Computed values

[r²SCAN] orthorhombic Rh₃SrBAs [Cmcm]: Fermi-level density of states = 0.33 per eV per atom